We ran ωB97X-D3(BJ) on the gas-phase silylation reaction MoI₄ + SiH₄ → Mo(SiH₃)I₃ + HI and found that its Mo-Si distance (new bond in the first product) is 2.46 Å, its Mo-Si Mayer bond order (new bond in the first product) is 1.02, its Hirshfeld charge on the Mo in the first product is 0.30 e, its H-I distance (new bond in the second product) is 1.61 Å and its H-I Mayer bond order (new bond in the second product) is 0.99.
When antiparallel bilayer SnS₂ with AbC AcB stacking (-2% in-plane biaxial strain, sites labeled bottom to top, uppercase for anions and lowercase for cations) is calculated with rev-vdW-DF2 with spin-orbit coupling (remark: not checked against measurements), the calculated band gap is 1.28 eV.
When Mo(CO)(a) → Mo(a) + CO(a) on the (111) face of molybdenum is calculated with harmonic transition-state theory on RPBE//rev-vdW-DF2, the log10 of the forward rate constant in s⁻¹ (200 °C) is 10.7, the log10 of the forward rate constant in s⁻¹ (300 °C) is 11.0, the log10 of the forward rate constant in s⁻¹ (400 °C) is 11.2 and the log10 of the backward rate constant in s⁻¹ (300 °C, per site at unit coverages) is 8.9.
We ran HSE06 on r2SCAN geometries on the intrinsic stacking fault on (111) in InSb (F-43m) (remark: the cell has little or no gap) and found that its fault energy is 31.6 mJ/m².
When Fe_{Ti} in anatase (TiO₂) (charge +2, spin 2, about Cs symmetry, nucleus: O with 1 Fe at 1.90 Å and 2 Ti at 2.16 to 2.33 Å, 1.9 Å from the atom with the most spin) is calculated with r2SCAN on HSE06 geometries (remark: a lower, rearranged state exists; in a test radical the isotropic part was over 25% off the all-electron value), the isotropic ¹⁷O hyperfine coupling a is -27.3 MHz and the axial ¹⁷O hyperfine coupling b (A∥ = a + 2b) is -29.1 MHz.
When Pt (Fm3̄m) is calculated with RPBE on rescaled PBEsol geometries (remark: not checked against measurements), the bulk ballistic conductance per area at 300 K (along [111]) is 1.99 ×10¹⁵ S/m².
When Co-substituted polar orthorhombic ZrO₂ with Co on 9.38% of cation sites and 4.69% of the O sites vacant to compensate it (zero pressure, one Zr₂₉Co₃O₆₁ SQS) is calculated with PBEsol (remark: not checked against measurements; the gap is narrow, which makes responses unsure), the Hill bulk modulus is 195 GPa and the Hill shear modulus is 80 GPa.
When the reaction HCl* → Cl* + H* on Al-terminated θ-CuAl2(001) precovered with 9.6 Cl per nm² (surface cell area 1.46 nm²) is calculated with RPBE//rev-vdW-DF2 (remark: the surface itself rearranges; the layer has a lower arrangement that the search missed; may include a further rebuilding of the surface), the activation barrier from the adsorbed reactant is 0.89 eV.
When the reaction SiH2Cl2(g) → SiH2Cl* + Cl* (dissociative adsorption) at the two atoms of one dimer (bare Si and bare Si) on Si(001)-(2×1) with H on the surrounding sites and one Sn atom in the nearest non-bonded equivalent top-layer site (2.36 nm² surface cell) is calculated with r2SCAN+rVV10 (remark: not checked against measurements), the adsorption energy before reaction (negative if bound) is -0.40 eV and the reaction energy (from the separated reactants to the product) is -2.42 eV.
When a single Cl adatom on monolayer MoS₂ is calculated with r2SCAN+rVV10, the distance to the nearest S atom (at the easiest hop's saddle) is 3.00 Å, the height above the clean surface's outermost atom (at the easiest hop's saddle) is 2.48 Å, the Bader charge (at the easiest hop's saddle) is -0.33 e and the magnitude of its Hirshfeld spin moment (at the easiest hop's saddle) is 0.54 μB.
When the band of the scissor of CH2 bonded to C and N (mixed with the antisymmetric deformation of CH3 bonded to C; the higher in wavenumber of 2 such; one mode per cell) at the reacting site after the step Hf(NEtMe)4 → Hf(NEtMe)3* + NEtMe* on pristine (0001) face of beta-Si₃N₄ (cell area 1.5 nm²) is calculated with PBEsol (remark: not checked against measurements; the product may have lower forms), the infrared intensity (per cell, field normal to the surface) is 6.3 km/mol.
When an O atom (bonded to 3 In and 1 Ga at 1.90 to 2.33 Å) in amorphous InGaO_x (In/Ga = 3/1) (quenched structure 3, no defects) is calculated with LAK on r2SCAN geometries (remark: such values missed their lab check; a learned potential made the glass), the quadrupole coupling C_Q of ¹⁷O is -1.64 MHz.